formula  symmetry  system  method  remark  result
Si-terminated PtSi(011) with subsurface interstitial N  -  a, b, c labelled so that b < a < c, 1.3 N atoms per square nanometre, most stable site 2.37 to 4.73 Å beneath the surface  r2SCAN+rVV10 on rescaled rev-vdW-DF2 geometries  the same calculation in rev-vdW-DF2 missed its lab check on pure metals  incorporation energy of N with μ_N = E(NH3) − 3/2 E(H2) (gas-phase molecules, negative when exothermic) 2.55 eV
amorphous GaZnO_x (Ga/Zn = 5/1)  -  Ga atom (bonded to 4 O at 1.85 to 1.93 Å), pristine structure from quench run 3  LAK on r2SCAN geometries  such values missed their lab check; a learned potential made the glass  C_Q (e²qQ/h) of ⁷¹Ga 25.9 MHz
tantalum disilicide (TaSi2)  P6222  Nb interstitial defect (Nb_{i})  DFT (r2SCAN)  -  QTAIM atomic charge q(Nb) 0.45 e; Nb magnetic moment 0 μ_B; relaxation volume ΔV_rel 23.6 Å^3; shortest niobium-silicon distance 2.36 Å; shortest niobium-tantalum distance 2.59 Å
interstitial N2 molecule in a-InGaO with In:Ga = 1:1  -  average over sites adjacent to voids  HISS  a learned potential made the glass; not checked against measurements; a lower hop is often missed; one hop doesn't show how mobile it is  minimum E_a for one intersite jump of N2 (q = 0) 2.15 eV
alpha-Al2O3  R-3c  Ca on Al's site next to a vacancy of Al, charge -3, spin 1/2, about C1 symmetry, nucleus: Ca with 6 O at 2.07 to 2.35 Å, part of the defect, 2.07 Å from the atom with the most spin  r2SCAN on HSE06 geometries  the isotropic part lacks core polarization  ⁴³Ca Fermi contact coupling -15.9 MHz; anisotropic ⁴³Ca hyperfine constant b (A∥ = a + 2b) -4.16 MHz
reconstructed m-HfO2(001) (initially bare) with 11.4 per nm² of O→2 F substitutions  -  recoil ejection of HfF from the surface, outward-normal kick to the whole HfF group incl. shared ligands, 2 Hf-O, 4 Hf-F and 1 F-Hf bonds to the surface, Hf 1.22 Å below the highest atom, 1.06 nm² cell, 0 K, one trajectory, 20.23 eV recoil  r2SCAN molecular dynamics  may be off, as the trajectory didn't conserve energy well  ΔE_pot(t = 13.36 fs) 2.38 eV; ΔE_pot(t = 24.59 fs) 4.12 eV; ΔE_pot(t = 39.11 fs) 6.32 eV; ΔE_pot(t = 55.69 fs) 8.19 eV; ΔE_pot(t = 76.81 fs) 8.82 eV; ΔE_pot(t = 101.27 fs) 11.03 eV
uncovered (110) face of tantalum  -  Cl atom (in Cl3Ta; bonded to Ta) of reacted TaCl5 (split into Cl3Ta (on Ta) and 2 × Cl (on Ta)), 0.81 nm⁻² coverage  r2SCAN ΔSCF on r2SCAN+rVV10 geometries  not checked against measurements; other products may be lower  ΔE_B(Cl 2p3/2) + Φ(adsorbate-free surface), relative to the average over 5 Cl bonded to Ta in gaseous TaCl5 -2.45 eV; initial-state part of the Cl 2p3/2 shift (relative to Cl bonded to Ta in gaseous TaCl5, a mean over 5 such atoms, after adding the adsorbate-free surface's work function) -0.34 eV; final-state (screening) part of the Cl 2p3/2 shift (relative to Cl bonded to Ta in gaseous TaCl5, a mean over 5 such atoms, after adding the adsorbate-free surface's work function) -2.11 eV
amorphous InGaZnO4 of low density (4.75 g/cm³)  -  nearest metal to an H on metal at an O vacancy holding one H (charge -1; with two electrons trapped on metals)  HSE06 ΔSCF on r2SCAN geometries  not checked against measurements; a learned potential made the glass; without the cell's charged background, about 0.2 eV higher per unit of positive charge; most sites may ionize in a larger cell; some sites include a lasting rearrangement of the glass; most sites are probably less stable than at charge +1  Ga 2p core-level shift (CLS) averaged over 17 Ga sites and referenced to the mean Ga binding energy in the defect-free film -0.14 eV; lowest Ga 2p binding energy shift among 17 Ga sites with respect to the Ga average in the defect-free film -0.64 eV; ΔBE(Ga 2p) relative to the Ga mean in the defect-free film (max of 17 Ga sites) 0.65 eV
vanadium aluminum carbide (V2AlC)  P63/mmc  Cd interstitial migration  DFT (r2SCAN)  -  Cd magnetic moment in the lowest-energy configuration 0 μ_B; defect-induced volume change upon relaxation, lowest-energy state 21.0 Å^3; shortest Cd–V interatomic distance in the most stable configuration 2.75 Å; shortest Cd–Al interatomic distance in the most stable configuration 2.87 Å
amorphous-phase Ru48W12N40  -  melt-and-quench method  DFT (PBEsol)  a learned potential made the glass  W-to-closest-W separation (typ.) 3.30 Å; typical distance from W to its nearest N neighbor 1.97 Å; typical distance from W to its nearest Ru neighbor 2.65 Å; N-to-closest-N separation (typ.) 2.63 Å; typical distance from N to its nearest Ru neighbor 1.98 Å; Ru-to-closest-Ru separation (typ.) 2.58 Å
amorphous InGaO_x (In/Ga = 2/1)  -  In atom (bonded to 5 O; 2.95 Å from the defect) at an O vacancy (charge 0; the missing O was bonded to 1 In and 2 Ga; nearest metals Ga at 1.7 Å, Ga at 2.0 Å, In at 2.4 Å, In at 2.9 Å and Ga at 3.7 Å)  HSE06 on r2SCAN geometries  such values missed their lab check, which had only other elements; a learned potential made the glass; it may ionize in a larger cell; the sign means little, as η is near 1  quadrupole coupling constant C_Q of ¹¹⁵In 253 MHz
gaseous SiMe3(tBu)  -  name: (tert-butyl)trimethylsilane  G0W0@ωB97X-D3(BJ)//ωB97X-D3(BJ)  -  IE of occupied level 7, numbered from the top with degenerate levels merged 14.4 eV; IE of occupied level 8, numbered from the top with degenerate levels merged 14.9 eV; IE of occupied level 9, numbered from the top with degenerate levels merged 15.0 eV; IE of occupied level 10, numbered from the top with degenerate levels merged 16.1 eV; IE of occupied level 11, numbered from the top with degenerate levels merged 18.3 eV
ordered Hf0.5Zr0.5O2  Pc  Sc–Sc complex (ScHf–ScHf), polar orthorhombic phase, Hf and Zr in alternate (001) planes, charge -1, spin 1/2, about C1 symmetry, nucleus: Zr with 7 O at 2.04 to 2.25 Å, 2.25 Å from the atom with the most spin  PBEsol on HSE06 geometries  this charge is never the stable one; the isotropic part is numerically unsure by about 3 MHz; the isotropic part lacks core polarization  isotropic ⁹¹Zr HFCC 6.61 MHz
clean GaN(10-10)  -  ordered monolayer of the phosphonic acid C10H6F17O3P (R-PO(OH)2 → RPO3H* + H*, R = 1H,1H,2H,2H-perfluorodecyl, H* on a surface anion), packing density 2.03 molecules/nm², 1 per supercell  BEEF-vdW on rev-vdW-DF2 geometries  this kind of calculation missed its lab check; such changes were mostly too negative; protons moved, so the layer isn't quite the equation's product  work function change upon coating (vacuum level shift, no band bending) 0.73 eV
amorphous multicomponent oxide with In, Ga and Zn cations in a mole ratio of 1:2:1  -  Ga atom (bonded to 4 O; 3.11 Å from the defect) at interstitial H (charge -1; as a hydroxyl; nearest metals Zn at 2.3 Å, Zn at 2.4 Å, Ga at 2.6 Å, Zn at 2.8 Å and Ga at 3.1 Å)  DFT (r2SCAN)  such values missed their lab check; a learned potential made the glass; metals trap two of the electrons, and in HSE06 such forms are almost never as stable as charge +1; the sign means little, as η is near 1  C_Q (e²qQ/h) of ⁷¹Ga 11.3 MHz; EFG asymmetry parameter η 0.92
Q³ α-cristobalite SiO2(101) surface (4.9 SiOH nm⁻²)  -  band of the umbrella of CH3 bonded to Si (3 modes per cell) at the reacting site before the step O-SiMe3* + AlCl3 → O-AlCl2* + SiMe3Cl (earlier: SiMe3(NMe2) binds at O-H and loses NMe2 as HNMe2), cell area 1.6 nm²  DFT (PBEsol)  not checked against measurements; rough, from few k-points  per-cell infrared absorption intensity summed over x and y in the surface plane 100 km/mol